First-principles data

- a-InGaZnO4 model prepared by cooling at 270 K/ps, O atom (bonded to 2 In and 1 Zn; 3.29 Å from the defect) at an O vacancy holding one H (charge +1; as H on metal; the missing O was bonded to 1 In, 1 Ga and 1 Zn; nearest metals Ga at 1.8 Å, Zn at 1.9 Å, In at 2.2 Å, Zn at 3.2 Å and Ga at 3.2 Å): DFT-r2SCAN (remark: not checked against measurements; a learned potential made the glass; without the cell's charged background, about 0.2 eV higher per unit of positive charge; with the core hole its sign may differ) initial-state O 1s core-level binding energy shift relative to the O average in the defect-free film -0.13 eV, O 1s BE shift (initial state only, same atom, defective minus pristine) 0.06 eV